First-principles data

Q: What does optB86b-vdW give for barium iodate (R3)?
A: The ΔHf is -1.1 eV/atom.
As measured, Ba(IO3)2 (monoclinic, C2/c) has a formation enthalpy of -1048 kJ/mol.